First-principles data

| Compound | Symmetry | Functional | Maximum atomic magnetic moment μ_max [μB] | net magnetization [T] | Magnitude of the spin polarization at the Fermi level [%] | Energy of the lowest non-ferromagnetic order relative to the ferromagnetic state [meV per magnetic atom] |
|---|---|---|---|---|---|---|
| Fe₃CoP₂ (iron cobalt phosphide) | Pmc2₁, No. 26 | r2SCAN | 2.59 | 0.94 | 47 | 83 |